Calculated properties

| compound | symmetry | case | functional | remark | result | measured |
|---|---|---|---|---|---|---|
| Cs3TaO8 | I-42m, tetragonal | N at the O position (site 1 of 2), 1 out of 16 | r²SCAN | doubtful | largest atomic spin magnetic moment 0.487 μ_B | - |
| Cd2SnO4 | Pbam | (010) surface, 10.0 Å film | GGA-PBEsol | - | calculated lowest direct band-gap energy E_dir 0.684 eV | - |
| ordered GaP0.5As0.5 | R3m, rhombohedral | neutral As-site vacancy (site 1 of 2), relative to the pure elements, supercell of 32 atoms | GGA-PBEsol | doubtful: it includes the strain energy of another functional's geometry | E_f 2.60 eV | - |
| Ta3V3AsP5 | Cm, monoclinic | - | MACE-MPA-0 (machine-learned potential) | - | G_VRH 121.9 GPa; E_VRH 301.9 GPa; Γ-point frequency of the computational cell's topmost phonon branch 371.8 cm-1 | - |
| InP (indium monophosphide) | - | (110) facet, thickness t = 4.2 Å | GGA-PBEsol | - | ⟨d_NN⟩ 2.480 angstrom; distance between the top and bottom atomic planes of the slab 2.563 angstrom; shortest interatomic distance d_min 2.480 angstrom | - |
| Cs2ZrPAs | Immm | (100) surface, 10.4 Å film | LDA | doubtful: it includes the strain energy of another functional's geometry | E_surf 0.35 J/m2 | - |
| In3GaP2Sb2 | Fmm2, orthorhombic | - | PET-MAD-S 1.6 (machine-learned potential) | - | bulk elastic modulus 54 GPa | - |
| In5P2As2Sb | Imm2, orthorhombic | - | GGA-PBE | - | length of lattice vector a 4.373 angstrom; b 21.92 angstrom; unit-cell edge length c 6.164 angstrom; crystal density 5.103 g/cc; ⟨d_NN⟩ 2.638 angstrom; shortest interatomic distance d_min 2.585 angstrom | - |
| Si (elemental silicon) | - | (001) facet, 10.9 Å slab, dangling bonds saturated with H | LDA | - | calculated energy band gap 1.08 eV | bulk Si (Fd-3m): band gap 1.1 eV (bulk) |
| wurtzite aluminum monophosphide | P63mc, hexagonal | Ge at the P position, 1 out of 18 | revTPSS | doubtful | net spin magnetisation per cell 0.500 μ_B; largest atomic spin magnetic moment 0.109 μ_B | - |
| GeSiN2O | P21 | S substituting for N (next to 1 Ge and 2 Si), 12.5% S | GGA-PBEsol | - | net spin magnetisation per cell 1 μ_B; largest atomic spin magnetic moment 0.135 μ_B | - |
| CoNiSi4 | R-3m, rhombohedral | - | r²SCAN | - | length of lattice vector a 3.769 angstrom; unit-cell edge length c 18.49 angstrom | - |
| ordered Ge0.75Si0.25 | P3m1, trigonal | (11-20) facet, 10.0 Å slab, dangling bonds saturated with H | r²SCAN | doubtful: it includes the strain energy of another functional's geometry | surface formation energy with respect to the bulk and H2 molecules 0.303 J/m2 | - |
| cristobalite silicon(IV) oxide | P41212, tetragonal | (100) facet, thickness t = 5.0 Å | HSE | - | calculated energy band gap 7.52 eV | bulk SiO2 (phase not stated): band gap 9.0 eV (indirect) |
| B2NP | R3m, rhombohedral | (11-20) facet, thickness t = 8.7 Å | revPBE | - | conduction band minimum below the vacuum level 4.45 eV | - |
| In4Ga4Se3STe4 | - | atomically thin sheet | LDA | doubtful | conduction band minimum below the vacuum level 4.21 eV | - |
| wakefieldite (yttrium vanadate) | - | (110) facet, thickness t = 10.1 Å | GGA-PBEsol | - | conduction band minimum below the vacuum level 4.83 eV | - |
| TaAsCl | P-6m2, hexagonal | S at the Cl position, 1 out of 8 | LDA | - | mean density of states in a window of roughly ±0.4 eV centred on E_F 0.462 states/eV per atom | - |
| magnesite (MgCO3) | R-3c | neutral C interstitial, 30-atom cell, from the pure elements | MACE-MPA-0 (machine-learned potential) | - | E_f 5.34 eV | - |
| TaN (tantalum(III) nitride) | P63/mmc, hexagonal | - | GGA-PBE | - | mean density of states in a window of roughly ±0.4 eV centred on E_F 0.158 states/eV per atom | - |
| CdZnSSe | P3m1, trigonal | neutral Se-on-S antisite, relative to the pure elements, supercell of 36 atoms | PET-MAD-S 1.6+D3(BJ) (machine-learned potential) | - | E_f 0.19 eV | - |
| ordered MgS0.5Se0.5 | R3m, rhombohedral | Cl at the Se position (site 1 of 2), 1 out of 8 | r²SCAN | - | length of lattice vector a 4.113 angstrom; unit-cell edge length c 40.32 angstrom; average nearest-neighbor distance at the 4-coordinate dopant site 2.637 angstrom; relative change in mean atomic volume 0.699 % | - |
| Zn4SSeTe2 | P3m1, trigonal | (11-20) facet, thickness t = 6.1 Å | GGA-PBEsol | - | E_vac − E_VBM 5.63 eV | - |
| SnSiS2Se2 | Pm, monoclinic | atomically thin sheet, 2-layer-thick film | HSE | doubtful | E_vac − E_VBM 6.01 eV | - |
| cubic CsO4Cl | F-43m, cubic | (001) facet, thickness t = 16.2 Å | GGA-PBE | - | E_surf 0.05 J/m2 | - |
| Sc2SnO5 | Cmcm, orthorhombic | (001) facet, thickness t = 5.2 Å | GGA-PBEsol | - | E_vac − E_VBM 4.83 eV | - |
| TaSi2 (tantalum disilicide) | - | slab model of the (001) surface, around 8 Å in thickness | PBE+SOC | - | mean density of states in a window of roughly ±0.2 eV centred on E_F 0.381 states/eV per atom | - |
| Ag2CuAl2 | Immm, orthorhombic | neutral Cu-on-Al antisite, 35 atoms per supercell | GGA-PBE | - | mean density of states in a window of roughly ±0.4 eV centred on E_F 0.302 states/eV per atom | - |
| SnPtS4 | C2/m | - | PBE+D3(BJ) | - | direction-averaged hole mass m_h (harmonic mean) 0.516 mₑ | - |
| BaSrZr2O6 | R3m, rhombohedral | - | SevenNet-l3i5 (machine-learned potential) | - | Γ-point frequency of the computational cell's topmost phonon branch 806.7 cm-1 | - |
| VNbSe4 | P21/c, monoclinic | (001) facet, thickness t = 8.6 Å | r²SCAN | - | mean density of states in a window of roughly ±0.2 eV centred on E_F 0.394 states/eV per atom; spin polarization near the Fermi level 23.28 %; largest atomic spin magnetic moment 1.549 μ_B | - |
| delta-tungsten mononitride | P-6m2, hexagonal | (11-20) facet, thickness t = 14.4 Å | GGA-PBE | - | ⟨d_NN⟩ 2.163 angstrom; distance between the top and bottom atomic planes of the slab 12.78 angstrom; shortest interatomic distance d_min 2.108 angstrom | - |